DFT results

Q: What does HSE06 give for In3AsSSe2 (space group Pmn21)?
A: The calculated band gap is 1.03 eV.

Q: What does HSE06 give for P substituting for S (site 1 of 3) in a sheet of In2Ga2S3Te3 (1 in 6) (remark: doubtful)?
A: The work function is 5.98 eV.

Q: What does mBEEF give for Ba3La2Y2O9 (space group R3) (remark: doubtful: it includes the strain energy of another functional's geometry)?
A: The energy of mixing from Ba3Y4O9 and Ba3La4O9 in the R3 structure is -3.813 meV/atom.

Task: estimate the PBEsol result for Cu2HgSiS4 (space group I-42m).
Answer: calculated band gap 0.50 eV

Task: estimate the PBEsol result for the (110) surface plane of TaNbVW (space group F-43m) (9.0 Å film).
Answer: calculated band gap 0.00 eV

Task: estimate the r²SCAN+rVV10 result for the (001) surface plane of CaMg4Pd2 (space group P42/mnm) (4.4 Å film).
Answer: calculated band gap 0.00 eV

Q: What does r²SCAN+rVV10 give for the (001) surface of gamma-MnO2 (space group C2/m) (10.5 Å film) (remark: not the ground state)?
A: The surface energy is 1.20 J/m2.

Task: estimate the MACE-MPA-0 (machine-learned potential) result for MnFe3Sn2F12 (space group C2).
Answer: highest zone-centre vibration of the computed cell 377.2 cm⁻¹